dissociation of adsorbed BH into adsorbed B and H on Mo(110) with 8.9 preadsorbed Cl atoms per nm², supercell area of 1.12 nm²; harmonic transition-state theory on r2SCAN+rVV10//rev-vdW-DF2 (remark: the same calculation in rev-vdW-DF2 missed its lab check on clean surfaces' barriers; the surface itself rearranges; the layer rearranges into a higher form than its reference, and a lower one may exist; an adsorbed atom has sunk below the surface; the barrier may be too high, as the path starts above the reactants' lowest state); log10 of the backward rate constant in s⁻¹ (300 °C, per site at unit coverages): 9.0
surface reaction Al(CH3)3Cl(ads) + RuCl3(ads) → Al(CH3)2Cl(ads) + Ru(CH3)Cl3(ads) on Ru(0001); harmonic transition-state theory on RPBE//rev-vdW-DF2 (remark: the barrier may be far too high, as the path may not begin at the reactant's lowest pose; the path may not begin at the reactant's pose; only an estimate, as no saddle converged); log10 of the backward rate constant in s⁻¹ (300 °C, per site at unit coverages): 4.1